Q: What does PBE+D3(BJ) give for trigonal In3GaSe4 in #156 ([11-20] axis strained uniaxially by -1%)?
A: The ⟨ε⊥⟩ is 0.234 %.